Calculated properties

DFT (r2SCAN) gives the Si–H complex (Si_{In}–H_{i}) in cubic indium phosphide in F-43m, #216 (charge 0) a Bader charge of P (mean over 3 atoms 2.4 Å from the defect's centre) of -1.00 e, a Bader charge of In (mean over 3 atoms 3.1 Å from the defect's centre) of 0.84 e, a Bader charge of P (one atom 3.6 Å from the defect's centre) of -0.79 e, a Bader charge of P (mean over 3 atoms 3.7 Å from the defect's centre) of -0.82 e and a Bader charge of In (mean over 6 atoms 4.4 Å from the defect's centre) of 0.82 e.
LAK on r2SCAN geometries gives an In atom (bonded to 6 O; 3.81 Å from the defect) at an O vacancy (charge +2; the missing O was bonded to 3 In and 1 Zn; nearest metals In at 2.2 Å, Zn at 2.4 Å, In at 2.4 Å, In at 2.5 Å and Zn at 2.8 Å) in amorphous InGaZnO_x (In/Ga/Zn molar ratio 2/1/3) (remark: such values missed their lab check, which had only other elements; a learned potential made the glass) a quadrupole coupling C_Q of ¹¹⁵In of -106 MHz.